Computed values

La2ZnNiO6 (R-3); DFT-HSE06; calculated minimum direct band gap 2.66 eV
Pd3CuH2 (P-4m2); DFT-r2SCAN; net magnetization 0.00 Bohr magnetons per atom
As2CuMgSm (P3m1); DFT-r2SCAN; mean atomic volume 21.1 A^3/atom
Ca3Ir3Mg4 (Im-3m); a learned potential, at 300 K with vibrations, on a structure that the potential relaxed and DFT didn't; volume at 300 K from a machine-learned potential including vibrational effects 22.58 A^3/atom
Ge2PbSe3 (Cmc2_1); optB88-vdW; mean atomic volume 26.1 A^3/atom
BrCl2GeK (Pna2_1); r²SCAN+rVV10; ρ 2.95 g cm⁻³; energy above the convex hull of competing phases 26 meV per atom; E_coh 3.22 eV per atom
MgBeF4 (Cmcm); r²SCAN+rVV10; static εr 5.0
GaZr3 (I-4); DFT-r2SCAN; formation energy from the elements -0.36 eV per atom
AgBi2ClSe3 (P2_1/m); r²SCAN+rVV10; formation energy from the elements -0.54 eV per atom
Li4O5W (P-1), temperature: 300; DFT-r2SCAN; κL along the highest-κ direction at 300 K (r2SCAN, BTE) 2.81 W/(m K); isotope-pure κph at T = 300 K, averaged over directions (BTE, r2SCAN) 2.34 W/(m K); fractional four-phonon contribution to the inverse lifetime of heat-carrying phonons at 300 K from Boltzmann transport theory at the r2SCAN level 16 %; mean free path above which phonons carry half of the heat at 300 K (Boltzmann transport, r²SCAN) 15.5 nm
Mo2Nb2O11 (C2/m); r²SCAN+D4; ρ 4.66 g cm⁻³; energy above the convex hull of competing phases 29 meV per atom
B3BrLiN3 (P-6); rev-vdW-DF2; formation energy from the elements -1.36 eV per atom
ThSbAs (I4/mmm); phonons alone in PBEsol, at 300 K; electron MFP at 300 K 16.3 nm
BiORh (P4/nmm); DFT-PBE; net magnetization 0.00 Bohr magnetons per atom
Cl2O3TeZn2 (Pccn); DFT-r2SCAN; clamped-ion dielectric permittivity ε(∞) 3.39
Be2Si2Yb (C2/m); DFT-r2SCAN; net magnetization 0.00 Bohr magnetons per atom